Simulation summary

## Ir2RuY4 (R-3m), neutral Y_Ir, 28-atom cell, from the pure elements
PBEsol results
formation energy: 3.65 eV